DFT results

formula	symmetry	functional	magnetic moment per atom [Bohr magnetons per atom]
Ga1 K1 Te2	I4/mcm, No. 140	DFT-HSE06	0.00